Computed values

compound; space group; functional; remark; relative energy E_rel (reference: Pmmn structure) [meV per atom]
orthorhombic ditantalum pentoxide (Ta2O5); Cmmm; PBEsol; doubtful: it includes the strain energy of another functional's geometry; -0.050